compound  system  theory  remark  result
pseudomorphic Al0.25Ga0.75N/GaN(0001)  Al atom (bonded to 4 N at 1.84 to 2.21 Å; 2.7 Å from the defect's centre; 0.8 Å into the Al0.25Ga0.75N from the interface at the Ga face (0001) of GaN) at an N vacancy (charge +3; 3.5 Å into the Al0.25Ga0.75N from the interface at the Ga face (0001) of GaN) in a stack  r2SCAN ΔSCF on HSE06 geometries  atoms' shifts narrowly missed their lab check; one small model of the interface; the alloy is an ordered stand-in; the frozen core made Al's shifts 12% off in test molecules  core-level Al 2p binding-energy shift (relative to the same atom without the defect) 1.48 eV
Al2O3 on cation-terminated In0.5Ga0.5As(001)  Al atom (bonded to 4 O at 1.69 to 1.97 Å; 2.8 Å from the defect's centre; 3.4 Å into the amorphous Al2O3 from the interface) at an O vacancy (charge +2; 0.8 Å into the amorphous Al2O3 from the interface) in a stack  HSE06 ΔSCF  atoms' shifts narrowly missed their lab check; one small model of the interface; the alloy is an ordered stand-in; atoms move off their sites; the frozen core made Al's shifts 12% off in test molecules  core-level Al 2p binding-energy shift (relative to the mean line inside the amorphous Al2O3 without the defect) 0.86 eV
amorphous Al2O3 film on amorphous In3GaZn2O8  Al atom (bonded to 3 O at 1.75 to 1.81 Å and 1 In at 2.89 Å; 1.6 Å from the defect's centre; 0.3 Å into the amorphous Al2O3 from the interface) at an O vacancy (charge 0; 0.6 Å into the amorphous In3GaZn2O8 from the interface) in a stack  HSE06 ΔSCF  atoms' shifts narrowly missed their lab check; one small model of the interface; the frozen core made Al's shifts 12% off in test molecules  core-level Al 2p binding-energy shift (relative to the mean line inside the amorphous Al2O3 without the defect) -0.57 eV
corundum (alumina)  Si_Al–Zr_Al complex, charge -2, atom: Al with 3 O at 1.79 Å, 2.4 Å from the defect  HSE06 ΔSCF on r2SCAN geometries  such values missed their lab check, which had only other elements  core-level Al 2p binding-energy shift (relative to the perfect crystal) -1.62 eV
amorphous HfO2 film on amorphous Al2O3  Al atom (bonded to 5 O at 1.76 to 1.95 Å; 2.2 Å from the defect's centre; 0.9 Å into the amorphous Al2O3 from the interface) at an O vacancy with added H (charge +3; 1.2 Å into the amorphous HfO2 from the interface) in a stack  PBEsol ΔSCF on HSE06 geometries  atoms' shifts narrowly missed their lab check; one small model of the interface; includes a wider rearrangement of the stack; atoms move off their sites; the passivant doesn't stay bonded at the defect; the frozen core made Al's shifts 12% off in test molecules  core-level Al 2p binding-energy shift (relative to the same atom without the defect) 0.79 eV; initial-state part of the Al 2p shift (relative to the same atom without the defect) 0.73 eV; final-state (screening) part of the Al 2p shift (relative to the same atom without the defect) 0.06 eV
amorphous Al2O3 on β-Ga2O3(-201)  Al atom (bonded to 5 O at 1.77 to 1.91 Å; 1.7 Å from the defect's centre; 4.1 Å into the amorphous Al2O3 from the interface) at an O vacancy (charge +2; 2.6 Å into the amorphous Al2O3 from the interface) in a stack  PBEsol ΔSCF on HSE06 geometries  atoms' shifts narrowly missed their lab check; one small model of the interface; the glass has partly ordered; includes a wider rearrangement of the stack; the frozen core made Al's shifts 12% off in test molecules  core-level Al 2p binding-energy shift (relative to the same atom without the defect) 1.09 eV; initial-state part of the Al 2p shift (relative to the same atom without the defect) 1.06 eV; final-state (screening) part of the Al 2p shift (relative to the same atom without the defect) 0.03 eV
amorphous Al2O3 film on amorphous InGaZnO4  Al atom (bonded to 3 O at 1.68 to 1.74 Å and 1 S at 2.21 Å; bonded to the added S; 2.2 Å into the amorphous Al2O3 from the interface) at an O vacancy with added S (charge 0; 0.3 Å into the amorphous Al2O3 from the interface) in a stack  HSE06 ΔSCF  atoms' shifts narrowly missed their lab check; one small model of the interface; includes a wider rearrangement of the stack; the frozen core made Al's shifts 12% off in test molecules  core-level Al 2p binding-energy shift (relative to the mean line inside the amorphous Al2O3 without the defect) -0.27 eV
cubic yttrium oxide  Al_Y–Al_Y complex, charge 0, on the Y site with 6 O at 2.25 to 2.33 Å and the Y site with 6 O at 2.28 Å, atom: Al with 4 O at 1.82 to 1.89 Å, part of the defect  r2SCAN ΔSCF  such values missed their lab check, which had only other elements  core-level Al 2p binding-energy shift (relative to Al on Y's site at charge 0) -0.36 eV; initial-state part of the Al 2p shift (relative to Al on Y's site at charge 0) -0.38 eV; final-state (screening) part of the Al 2p shift (relative to Al on Y's site at charge 0) 0.02 eV
Al2O3 layer on the (001) surface of silicon  Al atom (bonded to 4 O at 1.72 to 1.90 Å; 3.2 Å from the defect's centre; 5.9 Å into the amorphous Al2O3 from the other interface) at an O vacancy (charge +2; 6.7 Å into the amorphous Al2O3 from the interface) in a stack  HSE06 ΔSCF  atoms' shifts narrowly missed their lab check; one small model of the interface; includes a wider rearrangement of the stack; atoms move off their sites; the frozen core made Al's shifts 12% off in test molecules  core-level Al 2p binding-energy shift (relative to the same atom without the defect) 1.26 eV